Calculated properties

Q: What does transition-state theory on rev-vdW-DF2//r²SCAN+rVV10 give for the reaction O-W(NtBu)2(NMe2)* + H2O → O-W(NtBu)(NHtBu)(NMe2)(OH)* (addition across a double bond; following O-H* + W(NtBu)2(NMe2)2 → O-W(NtBu)2(NMe2)* + HNMe2; the grafted W is bonded to one O of the surface) on α-cristobalite SiO2(101) with a single-silanol density of 4.9 nm⁻² (simulation box cross-sectional area: 1.63 nm2) (remark: not checked against measurements)?
A: The log10 of the first-order rate constant in s⁻¹ for barrier crossing from the adsorbed state at 400 °C is 9.7.